First-principles data

Task: estimate the the study of doping limits (r2SCAN, against HSE06's band edges) result for Zr2N2Se in P63/mmc.
Answer: n-type doping limit below the conduction-band bottom -1.42 eV and p-type doping limit above the valence-band top -0.06 eV

Q: What does the study of doping limits (r2SCAN, against HSE06's band edges) give for tetragonal Ga2SiS in I-42d?
A: The n-type doping limit below the conduction-band bottom is 0.57 eV, the p-type doping limit above the valence-band top is 0.46 eV and the lower doping limit is 0.46 eV.

Q: What does the study of doping limits (r2SCAN+rVV10, against HSE06's band edges) give for monoclinic SnZnAg2Te3S in Cm?
A: The n-type doping limit below the conduction-band bottom is 0.052 eV.

Task: estimate the the study of doping limits (r2SCAN, against HSE06's band edges) result for zinc-blende GaP in F-43m.
Answer: n-type doping limit below the conduction-band bottom -0.14 eV

Q: What does the study of doping limits (r2SCAN, against HSE06's band edges) give for GaGeO3 in P-31m?
A: The n-type doping limit below the conduction-band bottom is 0.68 eV and the p-type doping limit above the valence-band top is 2.26 eV.

Q: What does the study of doping limits (r2SCAN+rVV10, against HSE06's band edges) give for cubic sodium lithium antimonide NaLi2Sb in Fm-3m?
A: The n-type doping limit below the conduction-band bottom is 0.18 eV and the p-type doping limit above the valence-band top is -0.91 eV.

Q: What does the study of doping limits (r2SCAN, against HSE06's band edges) give for orthorhombic zinc tantalum nitride Zn2TaN3 in Cmc21?
A: The n-type doping limit below the conduction-band bottom is 0.30 eV, the p-type doping limit above the valence-band top is 1.26 eV and the higher doping limit is 1.26 eV.

Task: estimate the the study of doping limits (r2SCAN, against HSE06's band edges) result for orthorhombic yttrium tantalum oxide Y3TaO7 in C2221.
Answer: n-type doping limit below the conduction-band bottom 0.99 eV and p-type doping limit above the valence-band top 1.39 eV

Task: estimate the the study of doping limits (r2SCAN+rVV10, against HSE06's band edges) result for Cd2SbI in I-42d.
Answer: n-type doping limit below the conduction-band bottom 0.14 eV, p-type doping limit above the valence-band top 0.40 eV and lower doping limit 0.14 eV

Q: What does the study of doping limits (r2SCAN, against HSE06's band edges) give for monoclinic HgCu2SiSe2S2 in C2?
A: The n-type doping limit below the conduction-band bottom is 0.47 eV and the p-type doping limit above the valence-band top is 0.03 eV.

Task: estimate the the study of doping limits (r2SCAN, against HSE06's band edges) result for zincite (ZnO).
Answer: n-type doping limit below the conduction-band bottom -1.87 eV and p-type doping limit above the valence-band top 0.03 eV

Q: What does the study of doping limits (r2SCAN, against HSE06's band edges) give for thoreaulite (Ta2SnO6)?
A: The n-type doping limit below the conduction-band bottom is 0.83 eV.

Q: What does the study of doping limits (r2SCAN+rVV10, against HSE06's band edges) give for tetragonal silver mercury gallium selenide AgHg2GaSe4 in I-42m?
A: The n-type doping limit below the conduction-band bottom is -0.345 eV and the p-type doping limit above the valence-band top is 0.36 eV.

Q: What does the study of doping limits (r2SCAN, against HSE06's band edges) give for orthorhombic NaSCN in Pnma?
A: The n-type doping limit below the conduction-band bottom is 2.19 eV and the p-type doping limit above the valence-band top is 1.16 eV.

Task: estimate the the study of doping limits (r2SCAN, against HSE06's band edges) result for orthorhombic AgPS in Pnma.
Answer: n-type doping limit below the conduction-band bottom 0.06 eV and p-type doping limit above the valence-band top -0.71 eV

Q: What does the study of doping limits (r2SCAN+rVV10, against HSE06's band edges) give for zinc-blende ZnTe?
A: The n-type doping limit below the conduction-band bottom is 0.52 eV and the p-type doping limit above the valence-band top is -0.61 eV.